Calculated properties

- Mo2NbSe4Te2 (P-6m2, hexagonal), -0.8% uniaxial strain along [11-20]: rev-vdW-DF2 total magnetic moment per atom 0.06 Bohr magnetons per atom
- Zn4AuCuPt2La2 (P-4m2, tetragonal), +2.25% uniaxial strain along [110]: r²SCAN volume 19.5 Å³ per atom
- AlB2-type niobium diboride (P6/mmm, hexagonal): MS-B86bl volume 9.2 Å³ per atom
- NaRbCsAs (P6_3mc, hexagonal), at 1 GPa: r²SCAN calculated band gap 0.73 eV
- Bi2Cd3S2Cl8 (C2/m, monoclinic): r2SCAN+D3(BJ) mean distance d_avg of the 2 nearest atoms from the Cd site 2.433 Å
- Au2MgF12 (P-4m2, tetragonal), at 0.5 GPa: B3LYP calculated smallest valence-to-conduction band gap at the same k-point 3.526 eV
- HgZnCdMgS4 (Pmm2, orthorhombic), on the lattice of MgCdZnHgSe4: DD-RSH-CAM calculated band gap 2.08 eV
- SmLiS2 (R-3m, rhombohedral): r²SCAN N(E) within ~0.2 eV of E_F 0.586 states/eV per atom, avg. Fermi velocity v_F 0.752 10⁵ m/s, near-E_F spin polarization 99.99 %, largest on-site spin moment 5.139 μB
- ordered NiGe1.5Si0.5 (Aem2, orthorhombic), at 3 GPa: LDA N(E) within ~0.4 eV of E_F 0.345 states/eV per atom
- In2Ir (Fm-3m, cubic), on the lattice of IrPb2: MACE-MPA-0 (machine-learned potential) bulk modulus B_0 38 GPa
- V5Ba5O14 (P-3m1, trigonal), at 4 GPa: r²SCAN dilatation ΔV/V -3.497 %
- TaHf2Ge6 (C222, orthorhombic): MS0 N(E) within ~0.2 eV of E_F 0.281 states/eV per atom
- Cd3SSeTe (Imm2, orthorhombic): BLYP+D3(BJ) volume 29.5 Å³ per atom
- tetragonal bilayer strontium ruthenate: EV93 total magnetic moment per atom 0.34 Bohr magnetons per atom
- AlCdAuTe3 (Cm, monoclinic): HSE (remark: doubtful) direction-averaged hole mass m_h (harmonic mean) 0.185 m₀
- ScGe2 (Cmcm): TM N(E) within ~0.2 eV of E_F 0.392 states/eV per atom
- Mo2ZrSe8 (P-3m1, trigonal): r2SCAN+D3(BJ) direction-averaged hole mass m_h (harmonic mean) 0.504 m₀
- Al4Cu2MoNb (C222, orthorhombic): r²SCAN calculated density 6.032 g/cm³, average nearest-neighbor distance 2.581 Å, cell length a 5.192 Å, lattice parameter b 15.55 Å, cell length c 8.672 Å
- PbBaO2 (P4/mmm, tetragonal): OFR2 volume 19.0 Å³ per atom
- ordered Ti2Zn0.5Cd0.5 (Pmmn, orthorhombic): GGA-PBEsol formation energy per atom -0.12 eV per atom
- double perovskite BiKCs2Br6: WC calculated smallest valence-to-conduction band gap at the same k-point 3.368 eV
- Co2Ru2MoNb (Cm, monoclinic), -1% biaxial strain in the (001) plane: r²SCAN cell length a 5.339 Å, lattice parameter b 8.440 Å, cell length c 7.174 Å, calculated density 10.65 g/cm³, average nearest-neighbor distance 2.561 Å, shortest bond length from Nb to its first coordination sphere 2.555 Å
- IrRu5W2 (Amm2, orthorhombic): HSE (remark: without LO-TO splitting) highest phonon wavenumber at q = 0 (without LO–TO splitting) 266 cm-1
- ruthenium, -0.75% uniaxial strain along [11-20]: OFR2 N(E) within ~0.2 eV of E_F 0.802 states/eV per atom, avg. Fermi velocity v_F 6.530 10⁵ m/s, energy difference ΔE with respect to the unstrained lattice 1.427 meV per atom, stress along the uniaxial loading direction (positive for tension) -4.123 GPa
- NaCu2LaP2 (P-3m1): GGA-PBEsol volume 18.7 Å³ per atom
- IrBa2O4 (I4/mmm, tetragonal), +1% biaxial strain in the (001) plane: r2SCAN+SOC N(E) within ~0.2 eV of E_F 0.460 states/eV per atom, energy difference ΔE with respect to the unstrained lattice 2.704 meV per atom, mean in-plane stress σ_∥ (positive = tensile) 2.688 GPa
- C10H5Cl2NO2 (P-1): PBE0 calculated band gap 4.61 eV
- InCd2NaS4 (Cm, monoclinic): GGA-PBEsol threshold energy for strong absorption (10 per micrometer) 2.745 eV, optical reflectivity at a wavelength of 589 nm 20.16 %, RI at 589 nm 2.606, absorption index k at 589 nm 0.229, RI at 193 nm 2.149, absorption index k at 193 nm 1.589
- La3TiO4Cl5 (Pnma), -2% biaxial strain in the (100) plane: HSE electron band mass 2.00 m₀
- Ni5Pd (C2/m, monoclinic), no spin: SOGGA N(E) within ~0.4 eV of E_F 2.327 states/eV per atom
- PbIr2Ca2 (Immm, orthorhombic), on the lattice of Ca2Ir2Al: r²SCAN N(E) within ~0.2 eV of E_F 0.407 states/eV per atom
- Ba2TiSnO6 (P4/mmm), +1.8% shear strain between [001] and [110]: GGA-PBEsol electron band mass 0.39 m₀